Calculated properties

marcasite-type CoSe2 | DFT-PBEsol (remark: without LO-TO splitting) | highest-frequency Γ mode without LO–TO splitting 267 cm^-1
Ga2Al3Bi5 [I-4m2] | DFT (LDA) (remark: without LO-TO splitting) | highest-frequency Γ mode without LO–TO splitting 319 cm^-1
HfGa2MgO6 [R3] | MACE-MPA-0 (machine-learned potential) (remark: without LO-TO splitting) | highest-frequency Γ mode without LO–TO splitting 659 cm^-1
AuMgKSe2 [P2/c] | DFT-r2SCAN (remark: without LO-TO splitting) | highest-frequency Γ mode without LO–TO splitting 312 cm^-1
ordered Ga0.4Sc0.4Al0.2N [R3m] | PET-OMat-S (machine-learned potential) (remark: without LO-TO splitting) | highest-frequency Γ mode without LO–TO splitting 699 cm^-1
AgZn5Si [P4/mmm] | PET-OMat-S (machine-learned potential) (remark: without LO-TO splitting) | highest-frequency Γ mode without LO–TO splitting 263 cm^-1
ZnAu2LaSi [I-4m2] | PET-OMat-S (machine-learned potential) (remark: without LO-TO splitting) | highest-frequency Γ mode without LO–TO splitting 252 cm^-1
K2Na2GeO4 [C2/m], on the lattice of K2Na2SnO4 | DFT-PBEsol (remark: without LO-TO splitting) | highest-frequency Γ mode without LO–TO splitting 492 cm^-1
RuY2LiO6 [P2_1/c] | SevenNet-l3i5 (machine-learned potential) (remark: not the ground state; without LO-TO splitting) | highest-frequency Γ mode without LO–TO splitting 650 cm^-1
Zn2GeTe4 [I-42m], -1.5% strain applied along the [100] axis | DFT-HSE06 (remark: without LO-TO splitting) | highest-frequency Γ mode without LO–TO splitting 233 cm^-1
Zn3Cd2MgO6 [P3m1] | PET-MAD-S 1.6 (machine-learned potential) (remark: without LO-TO splitting) | highest-frequency Γ mode without LO–TO splitting 619 cm^-1
Al4NiCuRh6 [I4/mmm] | DFT-PBEsol (remark: without LO-TO splitting) | highest-frequency Γ mode without LO–TO splitting 372 cm^-1
IrKS2 [P3m1] | PET-OMat-S (machine-learned potential) (remark: without LO-TO splitting) | highest-frequency Γ mode without LO–TO splitting 340 cm^-1
Cu2InBa [R3m] | SevenNet-l3i5 (machine-learned potential) (remark: without LO-TO splitting) | highest-frequency Γ mode without LO–TO splitting 165 cm^-1
Ag3SbTe3 [R3c] | DFT-r2SCAN (remark: without LO-TO splitting) | highest-frequency Γ mode without LO–TO splitting 168 cm^-1
TiZrHfS6 [P3m1], under uniaxial strain of +1.5% in the [11-20] direction, other dimensions fixed | PET-OMat-S+D3(BJ) (machine-learned potential) (remark: without LO-TO splitting) | highest-frequency Γ mode without LO–TO splitting 354 cm^-1